{"formula": "tetragonal GaB2N2P", "sg": "I-4m2, tetragonal", "xc": "RPA@r2SCAN", "formation energy [eV/atom]": -0.38}
{"formula": "Pt2CuZn", "sg": "P4/mmm", "xc": "DFT (PBEsol)", "elastic Debye temperature [K]": 291.1}
{"formula": "orthorhombic HfTiGe4", "sg": "Amm2, orthorhombic", "case": "-2.4% (001) biaxial strain", "xc": "r2SCAN meta-GGA", "lattice constant a [Å]": 3.620, "lattice constant b [Å]": 3.635, "lattice constant c [Å]": 15.02, "density [g/cm³]": 8.687, "mean distance to the nearest neighbour [Å]": 2.588, "shortest distance from Ti to its first shell of neighbours [Å]": 2.644}
{"formula": "orthorhombic Ti2Cr", "sg": "Cmcm, orthorhombic", "case": "-2.4% uniaxial deformation along [010]", "xc": "MN15-L", "density of states within about 0.2 eV of the Fermi level [states/eV per atom]": 1.211}